Computed values

- Cu₂C₃S₃ in P1̄, pressurized to 3 GPa: PBEsol volume per atom 13.6 Å³/atom
- IrKSe₂ in P3̄m1: GAM orientationally averaged effective hole mass (harmonic average) 1.074 m_0, Hill-averaged shear modulus G_H 30.53 GPa, Hill-averaged Young's modulus 76.51 GPa, elastic constant C11 115.1 GPa, elastic constant C12 34.65 GPa
- VCrPt6 in P-6m2: r2SCAN bulk elastic modulus 248 GPa
- NiMnS₂O₈ in P3̄m1: PBEsol+U largest local spin magnetic moment μ_spin 4.733 Bohr magnetons
- ZnPb₂O₂Cl₂ in C2/m, +1.5% equibiaxial strain in (001): rev-vdW-DF2 computed minimum direct band gap 2.523 eV
- Fe₇Ti₂ in Fmmm: r2SCAN (remark: doubtful) net spin moment 1.60 μB per atom
- ZnRh₇ in Fm3̄m: MS-PBEl volume per atom 13.6 Å³/atom
- BClBrI in P2₁/m, +1% equibiaxial strain in (010): PBE0 computed minimum direct band gap 5.442 eV
- NbTaK₂O₆ in Cm, uniaxial strain ε = +2% along [001]: HSE06 (remark: doubtful) m_e* 0.58 m_0
- ordered Hf₀.₁₂₅Ti₀.₈₇₅O₂ in P1, uniaxial strain ε = +1% along [001]: GFN1-xTB (tight binding) computed minimum direct band gap 2.038 eV
- Al₃Co₃Si in R3̄m: PET-OMat-S (machine-learned potential) E_form -0.49 eV atom⁻¹
- Ni₂Fe₃Mn₂ in I4mm: MACE-MPA-0 (machine-learned potential) Hill-averaged shear modulus G_H 87.15 GPa, Hill-averaged Young's modulus 220.6 GPa, elastic constant C11 297.3 GPa, elastic constant C12 37.82 GPa, elastic constant C13 120.4 GPa, elastic constant C33 265.7 GPa
- ordered Sn₀.₂₅Ge₀.₁₂₅Si₀.₆₂₅ in Amm2: HSE06 computed band gap 0.80 eV
- AlInBP₃ in Imm2: PBEsol+D3(BJ) orientationally averaged effective hole mass (harmonic average) 0.243 m_0
- BiYLa₂O₄Te₂ in Amm2, uniaxially strained by -3% along [010], zero transverse strain: r2SCAN m_e* 0.97 m_0
- Zr₇LaSi₈ in Cm: r2SCAN density of states within about 0.4 eV of the Fermi energy 0.367 states/eV per atom
- Sn₃TiS₆Se₂ in C2: PBEsol (remark: doubtful: the gap is so narrow that the bands may be crossed or inverted) computed minimum direct band gap 0.092 eV
- Sn₃GaIn₂Ag₂ in C222, ε_biax = +2% in the (100) plane, all other strains zero: HSEsol (remark: doubtful: it relaxed to a cell whose proportions differ from the given one's by over 8%) computed band gap 0.00 eV
- C₂MgN₂Se₂ in P2₁/c, pressurized to 3 GPa: r²SCAN+D3(BJ) volume per atom 16.8 Å³/atom
- Y₂Sr₂O₄IBr in P4mm: HSE06 lattice parameter a 4.074 Å, c lattice constant 26.71 Å, crystal density 4.673 g cm⁻³, mean nearest-neighbor separation 2.518 Å
- GaAlCo₄Fe₂ in P4/nmm: MS-PBEl net spin moment 1.25 μB per atom
- Al₆Se₅S in P3m1: rev-vdW-DF2 m_e* 0.45 m_0
- brookite TiO2 in Pbca, +1.5% uniaxial strain along [100], other dimensions held: PBEsol computed band gap 2.32 eV; vs measured: unstrained TiO2 (brookite, Pbca): band gap 3.0 eV
- PtMnP in P4/nmm: BEEF-vdW (remark: doubtful: it includes the strain energy of another functional's geometry) E_form -0.12 eV atom⁻¹